First-principles data

Compound; Symmetry; System; Method; Remark; Formation energy with Fermi level in mid gap [eV]
Ba1 Cu2 O2; #141; Cu-site Mg, in the growth limit that most favours this defect; r²SCAN with HSE06 band edges; -; 2.46
Ge1 O3 Sr1; #2; native Ge interstitial, in the growth limit that most favours this defect; r²SCAN with HSE06 band edges; further charges may be stable; 1.85
orthorhombic perovskite LaTmO₃; -; vacancy on the Tm sublattice, in the growth limit that most favours this defect; r²SCAN with HSE06 band edges; further charges may be stable; -0.19
Cu6NbVTe8; P-42m; W on Nb's site, in the growth that favours it most; r²SCAN+rVV10 with HSE06 band edges; further charges may be stable; 0.29
Mg3N2; Ia-3; interstitial H, in the growth that favours it most; r²SCAN with HSE06 band edges; -; 0.42
As1 Si1 Te3; #148; Te-site I, in the growth limit that most favours this defect; r²SCAN+rVV10 with HSE06 band edges; further charges may be stable; 1.32
Ga4As3P; P-43m; As vacancy, in the growth that favours it most; r²SCAN with HSE06 band edges; -; 2.81
Cd1 Cu2 S1 Sn1 Te3; #8; Sn-site Sb, in the growth limit that most favours this defect; r²SCAN+rVV10 with HSE06 band edges; -; 0.76